DFT results

With HSE06 (partly with r2SCAN force constants) + T-matrix, we obtain for a W substitutional in diamond cubic silicon (Fd-3m) (defect charge -1, spin magnetic moment 1 μ_B) (remark: not checked against measurements; leaves out scattering by the defect's spin or reorientation; from a small supercell, whose images affect the defect strongly; the force constants are rough) a frequency of the lowest phonon-scattering resonance, sharp or broad, determined from scattering phase shifts of 2.2 THz.
Calculations on an O atom (bonded to 2 In and 1 Ga; 3.55 Å from the defect) at an O vacancy (charge +2; the missing O was bonded to 1 In and 3 Ga; nearest metals Ga at 2.2 Å, Ga at 2.3 Å, Ga at 2.3 Å, In at 2.7 Å and Ga at 3.0 Å) in amorphous In-Ga mixed oxide with a molar In-to-Ga ratio of 1:1 with LAK on r2SCAN geometries (remark: such values missed their lab check; a learned potential made the glass) yield a ¹⁷O quadrupolar coupling constant C_Q of 5.01 MHz.
Calculations on interstitial H in amorphous In-Sn-O with an In/Sn atomic ratio of 9/1 (N = 153 atoms, sample 2) with HSE06 (relaxed in HSE06) (remark: a learned potential made the glass; not checked against measurements; the RPA puts such levels lower in energy) yield a position of the (+1/-1) defect level below the bottom of the conduction band (energetically most favourable site for each charge, hydride centres only at -1) of -1.34 eV and a (+1/-1) charge transition level below the conduction band minimum, between the most stable site of each charge state of -1.07 eV.
With PBE0-D4//rev-vdW-DF2, we obtain for gaseous Al3(C6H18PSi2)3H6 in the saturated vapor over solid Al3(C6H18PSi2)3H6 (C6H18PSi2 has SMILES C[Si](C)(C)[P-][Si](C)(C)C) (molecular crystal, space group P63) (remark: the same calculation in rev-vdW-DF2 missed its lab check on differences between like compounds; melting and decomposition are ignored; this method overstates metal-organics' vapor pressures, on average over tenfold) a vapour-phase mole fraction at the temperature where the vapour pressure reaches 1 Torr of 1.